Task: estimate the HISS+SOC result for TaW2S2Se4 (space group P3m1).
Answer: mean density of states in a window of roughly ±0.2 eV centred on E_F 0.325 states/eV per atom

Task: estimate the r2SCAN meta-GGA result for ZrMoN2 (space group Amm2).
Answer: mean density of states in a window of roughly ±0.2 eV centred on E_F 0.254 states/eV per atom

Q: What does HSE06 hybrid DFT give for Ni3Ga2Al (space group P4/mmm)?
A: The mean density of states in a window of roughly ±0.2 eV centred on E_F is 0.313 states/eV per atom.

Q: What does DFT-LDA give for HfZr2Ag (space group P4/mmm)?
A: The mean density of states in a window of roughly ±0.2 eV centred on E_F is 0.734 states/eV per atom and the mean Fermi velocity ⟨v_F⟩ is 2.983 10⁵ m/s.

Q: What does DFT (PBEsol) give for Ti2AuC (space group R3m)?
A: The mean density of states in a window of roughly ±0.2 eV centred on E_F is 0.936 states/eV per atom, the mean Fermi velocity ⟨v_F⟩ is 1.812 10⁵ m/s, the G_H is 48.41 GPa, the Young's modulus E in the Hill approximation is 132.8 GPa, the c11 is 232.0 GPa and the c12 is 174.3 GPa.

Q: What does optPBE-vdW give for 1T-NbSe2 (uniaxially strained by +1.5% along [1-100])?
A: The mean density of states in a window of roughly ±0.2 eV centred on E_F is 0.659 states/eV per atom, the mean Fermi velocity ⟨v_F⟩ is 4.095 10⁵ m/s, the E_strained − E_unstrained is 1.454 meV atom⁻¹ and the uniaxial normal stress (compression negative) is 1.437 GPa.

Q: What does TM give for CuO (space group P4_2/mmc) (uniaxially strained by -0.8% along [100])?
A: The mean density of states in a window of roughly ±0.2 eV centred on E_F is 0.565 states/eV per atom, the mean Fermi velocity ⟨v_F⟩ is 2.941 10⁵ m/s, the E_strained − E_unstrained is 0.572 meV atom⁻¹ and the uniaxial normal stress (compression negative) is -1.231 GPa.

Q: What does HSE06 hybrid DFT give for CuInBi (space group P63mc)?
A: The mean density of states in a window of roughly ±0.2 eV centred on E_F is 0.374 states/eV per atom, the G_H is 17.62 GPa, the Young's modulus E in the Hill approximation is 47.79 GPa, the c11 is 79.45 GPa, the c12 is 46.37 GPa and the c13 is 46.12 GPa.

Q: What does HSE06 hybrid DFT give for CdSc2Ag (space group P4/mmm)?
A: The mean density of states in a window of roughly ±0.2 eV centred on E_F is 0.524 states/eV per atom and the mean Fermi velocity ⟨v_F⟩ is 5.765 10⁵ m/s.

Task: estimate the r2SCAN meta-GGA result for Nb3Fe (space group Fm-3m) (remark: doubtful: a missing or small moment may come from starting with too little spin, or none).
Answer: mean density of states in a window of roughly ±0.2 eV centred on E_F 0.709 states/eV per atom and mean Fermi velocity ⟨v_F⟩ 4.007 10⁵ m/s

Task: estimate the r2SCAN meta-GGA result for VSn (space group I4/mmm).
Answer: mean density of states in a window of roughly ±0.2 eV centred on E_F 0.725 states/eV per atom, mean Fermi velocity ⟨v_F⟩ 3.160 10⁵ m/s, directionally averaged bare plasma frequency 3.436 eV, in-plane Drude plasma frequency 4.062 eV, Drude ħω_p (c-axis component) 1.553 eV and ⟨ρλ⟩ (orientational average) 15.09 10⁻¹⁶ Ω m²

Q: What does HSE06 hybrid DFT give for HfZrTiN2 (space group R3m)?
A: The mean density of states in a window of roughly ±0.2 eV centred on E_F is 0.252 states/eV per atom.

Task: estimate the HISS result for Nb4Ru3Al (space group P4/mmm).
Answer: mean density of states in a window of roughly ±0.2 eV centred on E_F 0.456 states/eV per atom

Q: What does r2SCAN meta-GGA give for Zr4AgGa (space group I422) (-2.4% uniaxial deformation along [100], cell otherwise fixed)?
A: The mean density of states in a window of roughly ±0.2 eV centred on E_F is 1.012 states/eV per atom, the E_strained − E_unstrained is 6.012 meV atom⁻¹ and the uniaxial normal stress (compression negative) is -3.921 GPa.

Q: What does DFT (PBEsol) give for NiCu8 (space group I4/mmm)?
A: The mean density of states in a window of roughly ±0.2 eV centred on E_F is 0.344 states/eV per atom, the G_H is 65.94 GPa, the Young's modulus E in the Hill approximation is 175.8 GPa, the c11 is 284.4 GPa, the c12 is 88.23 GPa and the c13 is 154.3 GPa.

Task: estimate the r2SCAN meta-GGA result for Sc4As3Se (space group Cmmm).
Answer: mean density of states in a window of roughly ±0.2 eV centred on E_F 0.240 states/eV per atom